DFT results

## tetragonal Pd₃CuGa₂ (P4/mmm)
DFT-PBEsol results
lowest optical phonon frequency at Γ (imaginary shown as negative): 65.43 1/cm

## cubic CuNiCo₄ (F4̄3m)
DFT-PBEsol results
lowest optical phonon frequency at Γ (imaginary shown as negative): 56.50 1/cm

## Ca3Sb2S4Te2 (R-3m), +0.75% biaxial strain in the (0001) plane
r²SCAN+D3(BJ) results
lowest optical phonon frequency at Γ (imaginary shown as negative): 24.79 1/cm

## InAl3AsSb3 (Cm), +3% biaxial strain in the (001) plane, other dimensions held
DFT-HSE06 results
lowest optical phonon frequency at Γ (imaginary shown as negative): 48.80 1/cm

## AgAlS2 (P42/m)
DFT-PBEsol results
lowest optical phonon frequency at Γ (imaginary shown as negative): 37.88 1/cm

## InGa5AlSb7 (R3m)
DFT-PBEsol results
lowest optical phonon frequency at Γ (imaginary shown as negative): 24.22 1/cm
lattice thermal conductivity at 300 K, averaged over x, y and z: 12.59 W/mK
basal-plane (⊥ c) lattice thermal conductivity at T = 300 K: 14.14 W/mK
κL,c(300 K): 9.497 W/mK
orientation-averaged phonon thermal conductivity at 300 K for isotopically pure material: 12.77 W/mK

## Sc2AuZnSi2 (P-6m2), on the lattice of La2AuZnSi2
SevenNet-0 (machine-learned potential) results
lowest optical phonon frequency at Γ (imaginary shown as negative): -36.85 1/cm

## 2H-barium nickelate, ε_biax = +0.75% in the (101̄0) plane
DFT-PBEsol results
lowest optical phonon frequency at Γ (imaginary shown as negative): -35.84 1/cm

## HfZr2TiO8 (P-42m)
DFT-PBEsol results
lowest optical phonon frequency at Γ (imaginary shown as negative): 118.5 1/cm
mean high-frequency relative permittivity: 5.751
n∞ (orientational average): 2.398
birefringence (ne − no): -0.006

## Sr2Se3 (I41md), at 1 GPa
DFT-HSE06 results
lowest optical phonon frequency at Γ (imaginary shown as negative): 16.89 1/cm

## monoclinic zirconium trisulfide (P2₁/m), uniaxial strain ε = +0.75% along [100]
rev-vdW-DF2 results
lowest optical phonon frequency at Γ (imaginary shown as negative): 77.98 1/cm

## La2Rh3Ge (R-3m), -4.5% biaxial strain in the (0001) plane
PET-OMat-S (machine-learned potential) results
lowest optical phonon frequency at Γ (imaginary shown as negative): 66.31 1/cm

## linzhiite (iron disilicide), ε_biax = -0.8% in the (001) plane
PET-OMat-S (machine-learned potential) results
lowest optical phonon frequency at Γ (imaginary shown as negative): 214.8 1/cm

## trigonal Sn₄Se₅Te₃ (P3m1)
rVV10 results
lowest optical phonon frequency at Γ (imaginary shown as negative): -78.10 1/cm

## cubic Sr₆ZrO₈ (Fm3̄m), at 4 GPa
DFT-r2SCAN results
lowest optical phonon frequency at Γ (imaginary shown as negative): 73.95 1/cm
lattice thermal conductivity at 300 K, averaged over x, y and z: 7.072 W/mK
orientation-averaged phonon thermal conductivity at 300 K for isotopically pure material: 7.098 W/mK

## AgBTe2 (C2/m)
PET-MAD-S 1.6 (machine-learned potential) results
lowest optical phonon frequency at Γ (imaginary shown as negative): 51.51 1/cm

## orthorhombic AgSbO₂ (Pnma)
DFT-PBEsol results
lowest optical phonon frequency at Γ (imaginary shown as negative): 27.41 1/cm
mean high-frequency relative permittivity: 6.380
n∞ (orientational average): 2.526

## trigonal YScAu₂Ge₂ (P3m1), ε_biax = -0.8% in the (0001) plane
DFT-r2SCAN results
lowest optical phonon frequency at Γ (imaginary shown as negative): 69.31 1/cm

## orthorhombic Sr₂Ru₄Si₂AsP (Amm2), uniaxial strain ε = -3% along [010]
DFT-r2SCAN results
lowest optical phonon frequency at Γ (imaginary shown as negative): 112.1 1/cm

## rhombohedral AgCuF₆ (R3̄), ε_biax = -1.2% in the (112̄0) plane
HISS results
lowest optical phonon frequency at Γ (imaginary shown as negative): 131.3 1/cm

## orthorhombic Hf₂CuAl (Pmmm)
DFT-PBEsol results
lowest optical phonon frequency at Γ (imaginary shown as negative): 89.94 1/cm

## Bi3SbS3Te3 (Pm), -2.4% uniaxial strain along [010], other dimensions held
SevenNet-0+D3(BJ) (machine-learned potential) results
lowest optical phonon frequency at Γ (imaginary shown as negative): 26.36 1/cm

## gamma′-Pt₃Al, ε_biax = +0.8% in the (110) plane
CHGNet 0.3.0 (machine-learned potential) results
lowest optical phonon frequency at Γ (imaginary shown as negative): 50.25 1/cm

## orthorhombic BiGaO₃ (Pcca), uniaxial strain ε = -1.2% along [001]
DFT-PBEsol results
lowest optical phonon frequency at Γ (imaginary shown as negative): 24.15 1/cm
mean high-frequency relative permittivity: 5.351
n∞ (orientational average): 2.313